Crystal & Case & Theory & Remark & As 3d5/2 binding energy (referenced to the vacuum level of the adsorbate-free surface, calibrated to one measured line) [eV] \\
\hline
bare GaAs(110) surface & surface As atom (bonded to 3 Ga, and to Ga of the adsorbate; 0.2 Å below the adsorbate-free surface's top heavy atom) beside reacted GaMe3 (split into C2H6Ga (on As) and CH3 (on Ga)), coverage 0.74 × 10¹⁴ cm⁻² & r²SCAN ΔSCF on r²SCAN+rVV10 geometries & its lab check passed, but had no case like this; its calibration, in a metal, may not carry over; other products may be lower & 45.87 \\